Q: What does hybrid DFT (HSE06) give for In8Ir(PF6)7F6 (space group P-1, No. 2)?
A: The calculated electronic band gap is 0.69 eV.

Task: estimate the DFT (r2SCAN) result for CuGa15Si16O48 (space group P31m, No. 157).
Answer: K0 153 GPa

Task: estimate the r2SCAN+rVV10 result for Th4SiS3 (space group I4/mmm, No. 139).
Answer: volumetric mass density 8.98 g/cm^3, energy relative to the most stable decomposition products -1 meV per atom, E_coh per atom 6.70 eV per atom and total density of states (TDOS) at EF 0.64 per eV per atom

Q: What does optB86b-vdW give for ZrNI (zirconium nitride iodide) (space group R-3m, No. 166)?
A: The mean atomic volume is 21.0 Å3/atom.